Computed values

DFT-PBEsol gives zinc-blende SnS a volumetric mass density of 3.784 g/cm3, a mean nearest-neighbour (NN) spacing of 2.780 angstrom, a unit-cell parameter a of 6.420 angstrom and a minimum nearest-neighbour distance for Sn of 2.780 angstrom. Measurements on SnS (orthorhombic, Pnma) find a density of 5.2 g/cm³.
DFT-PBE predicts that Zn<sub>2</sub>Mg<sub>3</sub>O<sub>5</sub> (I4/mmm) (under an applied pressure of 20 GPa) has a V/N of 8.9 A^3/atom.